Task: estimate the DFT (LDA) result for a 2D sheet of BiSbS3.
Answer: calculated smallest direct gap 0.909 eV

Task: estimate the DFT-PBE result for Tl3NbS2Se2 (space group Fmm2, No. 42).
Answer: calculated smallest direct gap 1.532 eV

Q: What does HSE03 give for Cs2PbGeCl6 (space group P4/mmm)?
A: The calculated smallest direct gap is 1.890 eV.

Q: What does DFT-r2SCAN give for InAlO3 (space group R3m, No. 160)?
A: The calculated smallest direct gap is 3.133 eV.

Task: estimate the HSE06@PBE result for Mg3S2Se (space group P-3m1, No. 164) (+2% biaxial strain in the (11-20) plane, other dimensions held).
Answer: calculated smallest direct gap 3.721 eV

Q: What does HSE06@PBE give for ferroelectric LiNbO3 (+1% uniaxial strain along [1-100])?
A: The calculated smallest direct gap is 5.435 eV.
As measured, unstrained LiNbO3 (R3c) has a smallest direct gap of 4.3 eV (single crystal, 298 K, direct transition).

Q: What does DFT-PBE give for YInAlN3 (space group P2_1, No. 4)?
A: The calculated smallest direct gap is 2.144 eV.

Task: estimate the DFT-HSE06 result for 4H-SiC (space group P63mc) (started as P63mc (form 2)).
Answer: calculated smallest direct gap 4.417 eV
Experiment gives SiC (3C, F-43m) a smallest direct gap of 6.0 eV (298 K).

Q: What does HSE06@PBE give for NaLiNb2O6 (space group R3, No. 146)?
A: The calculated smallest direct gap is 5.098 eV.

Task: estimate the PBE0@PBE result for SnBi2Sb2Te7 (space group P3m1, No. 156) (+0.8% biaxial strain in the (0001) plane) (remark: doubtful: the step to a band edge, which was taken from another method's bands, may not hold here).
Answer: calculated smallest direct gap 0.728 eV

Q: What does DFT-PBE give for a 2D sheet of Pb2SSe (+2% uniaxial strain in its plane, at right angles to a shortest lattice vector)?
A: The calculated smallest direct gap is 1.522 eV.

Task: estimate the HSE06@PBE result for rutile GeO2 (space group P42/mnm) (+2% biaxial strain in the (001) plane, other dimensions held).
Answer: calculated smallest direct gap 2.895 eV
Measurements on unstrained GeO2 (rutile, P42/mnm) find an optical gap of 5.35 eV (direct-allowed transition).